{"compound": "orthorhombic ordered Mg₀.₅Zn₀.₅F₂", "space_group": "Cmmm", "system": "neutral vacant F site (next to 1 Mg and 2 Zn), under -2% of biaxial strain in the (001) plane ({001} on the underlying tetragonal axes), 24-atom cell", "method": "PBE", "average nearest-neighbor outward relaxation at the defect site [Å]": -0.074, "maximum change in position of a host atom [Å]": 0.145}
{"compound": "chalcopyrite BeSnP₂", "system": "(110) facet, 5.7 Å film", "method": "r²SCAN+D3(BJ)", "surface energy [J m⁻²]": 1.2}
{"compound": "tetragonal Al1 Co1 Cu1", "space_group": "I4mm", "method": "LDA", "mean density of states in a window of roughly ±0.2 eV centred on EF [states/eV per atom]": 0.497, "average vF [10⁵ m/s]": 3.794}
{"compound": "monoclinic ordered Hf₀.₅Zr₀.₅S₂", "space_group": "P2/m", "system": "2D sheet, 1 layer", "method": "HSEsol", "electron affinity χ [eV]": 5.1}